With PBEsol, we obtain for rock-salt CaO with 4 Sr for Ca in 16 formula units (one quasi-random cell, stress-free) (remark: not checked against measurements) an energy relative to 0.75 rock-salt CaO + 0.25 rock-salt SrO of 49.9 meV per formula unit.